DFT results

adlayer of CHC on Si-terminated IrSi(011) (axes b < a < c), 1.57 nm² cell
functional: RPBE//rev-vdW-DF2
remark: not checked against measurements; the surface itself rearranges; lies above a mixture of thinner and denser layers in rev-vdW-DF2
average formation energy per adsorbed species at 6.4 per square nanometre, relative to CH4 and H2 in the gas phase: 4.15 eV
average formation energy per adsorbed species at 11.4 per square nanometre, relative to CH4 and H2 in the gas phase: 4.61 eV

adlayer of ZrCp on Si-terminated ZrSi2(021) (axes c < a < b), 1.53 nm² cell
functional: RPBE//rev-vdW-DF2
remark: not checked against measurements
E_f per adsorbate at 0.7 nm⁻² (average, referenced to Zr(s), CH4(g) and H2(g)): 3.99 eV
E_f per adsorbate at 1.3 nm⁻² (average, referenced to Zr(s), CH4(g) and H2(g)): 4.02 eV
E_f per adsorbate at 2.0 nm⁻² (average, referenced to Zr(s), CH4(g) and H2(g)): 4.20 eV
E_f per adsorbate at 2.6 nm⁻² (average, referenced to Zr(s), CH4(g) and H2(g)): 4.51 eV
E_f per adsorbate at 3.3 nm⁻² (average, referenced to Zr(s), CH4(g) and H2(g)): 4.87 eV
E_f per adsorbate at 3.9 nm⁻² (average, referenced to Zr(s), CH4(g) and H2(g)): 5.20 eV

layer of CH3CH(CH3)O adsorbed on the silicon-terminated (210) face of TiSi (indexed with b < c < a), 0.97 nm² cell
functional: optB88-vdW//rev-vdW-DF2
remark: not checked against measurements
ΔE_f per adsorbate at θ = 1.0 nm⁻² (ref. CH4(g), H2O(g), H2(g)): 0.54 eV
ΔE_f per adsorbate at θ = 2.1 nm⁻² (ref. CH4(g), H2O(g), H2(g)): 0.46 eV
ΔE_f per adsorbate at θ = 3.1 nm⁻² (ref. CH4(g), H2O(g), H2(g)): 0.46 eV
ΔE_f per adsorbate at θ = 4.1 nm⁻² (ref. CH4(g), H2O(g), H2(g)): 0.47 eV
ΔE_f per adsorbate at θ = 5.1 nm⁻² (ref. CH4(g), H2O(g), H2(g)): 0.79 eV

Ru(10-15) with an adlayer of B atoms, 1.35 nm² cell
functional: rev-vdW-DF2
remark: the surface itself rearranges; may be far too high, as forms that rebuild the surface were set aside
average formation energy per adsorbed species at 17.7 per square nanometre, relative to BH3 and H2 in the gas phase: -1.50 eV
average formation energy per adsorbed species at 20.7 per square nanometre, relative to BH3 and H2 in the gas phase: -1.45 eV

C5H5 adsorbate layer on NiSi(111) terminated by both Ni and Si, 1.54 nm² cell
functional: rev-vdW-DF2
remark: not checked against measurements; a forced packing, past saturation
average formation energy per adsorbed species at 4.5 per square nanometre, relative to CH4 and H2 in the gas phase: 5.41 eV
average formation energy per adsorbed species at 5.2 per square nanometre, relative to CH4 and H2 in the gas phase: 5.78 eV

F adlayer on MnP-structured RhSi(011), Si-terminated, indexed in the b < a < c axis setting, 1.58 nm² cell
functional: r2SCAN+rVV10//rev-vdW-DF2
remark: not checked against measurements; the surface itself rearranges; may be far too high, as forms that rebuild the surface were set aside
average formation energy per adsorbate at a coverage of 12.6 nm⁻², relative to gas-phase F2: -3.83 eV
average formation energy per adsorbate at a coverage of 17.7 nm⁻², relative to gas-phase F2: -3.62 eV
average formation energy per adsorbate at a coverage of 18.9 nm⁻², relative to gas-phase F2: -3.56 eV

O/Mo5Si3(110) adlayer system with atomic O on the Si termination, 1.01 nm² cell
functional: RPBE//rev-vdW-DF2
remark: not checked against measurements; the surface itself rearranges
average formation energy per adsorbate at a coverage of 19.9 nm⁻², relative to gas-phase O2: -2.86 eV

an adlayer of atomic C on Rh(211), 1.07 nm² cell
functional: rev-vdW-DF2
remark: the surface itself rearranges; at best metastable in rev-vdW-DF2
average formation energy per adsorbed species at 15.9 per square nanometre, relative to CH4 and H2 in the gas phase: 2.04 eV